Computed values

Task: estimate the DFT (r2SCAN) result for Cs2Gd4Cu4S9 (C2/m, monoclinic).
Answer: volumetric mass density 5.45 g cm⁻³, ΔE vs. competing phases 6 meV atom⁻¹ and crystal binding energy relative to isolated atoms 4.75 eV/atom